Co(CO)3(NO) adsorption complex on OH-covered amorphous SiO2, with 4.1 OH groups/nm², adsorbed without dissociation, 0.69/nm²; r2SCAN+rVV10 (remark: this method missed its lab check; one small patch, and a learned potential made the glass; the surface is metastable, as it has a lower form); adsorption energy, negative when adsorption is favourable -0.71 eV
TaF5 adsorbed at the fluorinated (-111) face of monoclinic HfO2, 18.3 F per square nanometre, adsorbed without dissociation, 0.76/nm²; HSE06-D3//r2SCAN+rVV10 (remark: not checked against measurements; counts from the monomer, though the vapour can be largely dimers; the surface is metastable, as it has a lower form; a bond of the surface opens); adsorption energy, negative when adsorption is favourable -1.41 eV
NiCp2 adsorbed on Si(100)-(2×1), with one H on each dimer atom, coverage 0.85 per nm², intact; ωB97M-V//r2SCAN+rVV10 (remark: not checked against measurements; at best metastable, as a reacted form is lower in r2SCAN+rVV10); adsorption energy, negative when adsorption is favourable -0.60 eV
SiCl2 adsorption complex on OH-covered amorphous Al2O3, with 7.2 OH groups/nm², adsorbed without dissociation, 0.90/nm²; r2SCAN+rVV10 (remark: not checked against measurements; one small patch, and a learned potential made the glass; the surface is metastable, as it has a lower form; at best metastable, as a reacted form is lower in r2SCAN+rVV10; a bond of the surface opens); adsorption energy, negative when adsorption is favourable -1.95 eV
NH3 on Cp-precovered Ru(0001) (1.9 Cp/nm²), slab cell with a surface area of 1.59 nm²; rev-vdW-DF2 (remark: this method missed its lab check on clean surfaces); surface binding energy of the adsorbate, Eb (negative if bound) -0.82 eV
N2H4 on (CH3)3CN/Mo(110) at a precoverage of 2.9 (CH3)3CN/nm², slab cell with a surface area of 1.75 nm²; RPBE//rev-vdW-DF2 (remark: the same calculation in rev-vdW-DF2 missed its lab check on clean surfaces); surface binding energy of the adsorbate, Eb (negative if bound) 0.31 eV